## ZrTa2Si6 (C222)
LAK results
DOS near E_F (about ±0.2 eV): 0.205 states/eV per atom

## NiAs-type NiTe
LDA results
DOS near E_F (about ±0.2 eV): 0.566 states/eV per atom
⟨v_F⟩: 5.134 10⁵ m/s

## W7Mo intermetallic (P-4m2, #115)
PBEsol results
DOS near E_F (about ±0.2 eV): 0.334 states/eV per atom

## NiCoGeSi (P2_1, #4)
PW91 results
DOS near E_F (about ±0.2 eV): 0.447 states/eV per atom